DFT results

Calculations on a cobalt(II) tellurite(001) slab (Pnma, #62) (10.5 Å thin film) with HSE (remark: not the ground state) yield a surface energy of 0.4 J/m².
With HSE, we obtain for a Be2SnSiP4(100) slab (I-4, #82) (13.1 Å thin film) a computed smallest direct gap of 0.507 eV.
With vdW-DF2, we obtain for a Ti2In2N(10-11) slab (R-3m, #166) (10.8 Å thin film) (remark: doubtful: it includes the strain energy of another functional's geometry) a surface energy of 1.1 J/m².
Calculations on an O dopant on a C site in niobium hemicarbide (P-3m1, #164) (1-in-9 replacement) with BEEF-vdW yield a density of states within about 0.4 eV of the Fermi level of 0.467 states/eV per atom.
Calculations on Pb substituting for Pd (next to 10 Pd and 4 Te) in Pd13Te3 (Fd-3m) (1 in 26) with LDA yield a density of states within about 0.4 eV of the Fermi level of 0.589 states/eV per atom.
With r²SCAN, we obtain for a Pt5Ni4(100) slab (C2/m, #12) (8.0 Å thin film) a mean distance to the nearest neighbour of 2.524 Å, a distance between the film's outermost nuclei of 6.529 Å and a shortest distance between two atoms of 2.436 Å.
With MS-PBEl, we obtain for Al substituting for Pd in PdTe2 (P-3m1) (1 in 9) a density of states within about 0.4 eV of the Fermi level of 0.449 states/eV per atom.
Calculations on MgZn3Ag2F10 (Cm) with PET-MAD-S 1.6 (machine-learned potential) yield a transverse speed of sound in a polycrystal of 2.087 km/s and an elastic Debye temperature of 299.7 K.
With r²SCAN, we obtain for an antifluorite rubidium(I) oxide(110) slab (Fm-3m, #225) (14.2 Å thin film) an ionization energy of 2.2 eV.
With r2SCAN+SOC, we obtain for a Sn dopant on an In site in Au2Zn2In (I4/mmm, #139) (1-in-5 replacement) (remark: doubtful: it includes the strain energy of another functional's geometry) a substitution energy of 0.3 eV.
Calculations on CsRbMgCrH6 (P3m1) with r²SCAN yield a hole mass (harmonic mean over directions) of 3.336 m_e, a shear modulus (Hill average) of 12.08 GPa, a Young's modulus (Hill average) of 30.26 GPa, an energy of mixing from Cs2MgCrH6 and Rb2MgCrH6 in the P-3m1 structure of 2.834 meV/atom, a Poisson's ratio (Hill average) of 0.253 and a longitudinal speed of sound in a polycrystal of 3.509 km/s.
Calculations on Be2Zn3SSe4 (Imm2) with LDA yield an electron effective mass of 0.16 electron masses.
Calculations on the neutral O interstitial in CrRh7 (Fm-3m, #225) (supercell size: 32 atoms, chemical potential limit: Rh-rich) with r2SCAN+rVV10 yield a formation energy of 1.0 eV.
With PET-MAD-S 1.6 (machine-learned potential), we obtain for FrZnI3 (Cmc21, #36) (remark: doubtful: it relaxed to a cell whose proportions differ from the given one's by over 8%) a volume of 45 Å³ per atom.
Calculations on the (100) surface of Nb4N5 (I4/m) (6.8 Å film) with r²SCAN yield a density of states within about 0.2 eV of the Fermi level of 0.282 states/eV per atom.
With rev-vdW-DF2, we obtain for a LaNbMnGe2(100) slab (I-4m2, #119) (8.1 Å thin film) (remark: doubtful: it includes the strain energy of another functional's geometry) a surface energy of 1.8 J/m².
Calculations on Pt2Cu (I41/amd, #141) with r²SCAN (remark: doubtful) yield a density of states within about 0.4 eV of the Fermi level of 0.368 states/eV per atom.
With PBEsol+SOC, we obtain for a (10-11) film of Ti3In2 (~8 Å slab cut parallel to {411} of the cubic parent structure, with Cd occupying the outermost In sites) a density of states within about 0.2 eV of the Fermi level of 1.301 states/eV per atom, a largest spin moment on one atom of 0.893 μB and a largest orbital moment on one atom, in size of 0.015 μB.
With PET-OMAD-S (machine-learned potential), we obtain for Cu3AgSn2S4Se2 (P1, #1) a transverse speed of sound in a polycrystal of 1.947 km/s and an elastic Debye temperature of 234.9 K.
With OFR2, we obtain for a neutral vacant Cd site (site 1 of 2) in ordered Mg0.4Cd0.6S (Imm2, #44) (30-atom host supercell) (remark: doubtful: the moment doesn't fit the electron count, so bands are partly filled on this k-mesh) a net spin moment of the cell of 1.667 μB and a largest spin moment on one atom of 0.242 μB.
With r²SCAN, we obtain for the (100) surface of GdIr2Si2 (I4/mmm) (4.0 Å film) (remark: not the ground state) a surface energy of 2.2 J/m².
Calculations on HfScNi2Al10 (I4/mmm, #139) with r²SCAN yield a density of 4.543 g/cm³, a mean distance to the nearest neighbour of 2.559 Å, a lattice constant a of 5.800 Å, a lattice constant c of 13.27 Å, a mean distance from Hf to its 12 nearest neighbours of 2.879 Å and a mean distance from Sc to its 12 nearest neighbours of 2.873 Å.
Calculations on the (010) surface of Cd2HgS2Se (Imm2) (4.2 Å film) with HSE yield an ionization energy of 6.1 eV.
With GGA-PBEsol, we obtain for the (10-10) surface of Sc2GeSe (R-3m) (6.6 Å film) a surface energy of 1.6 J/m².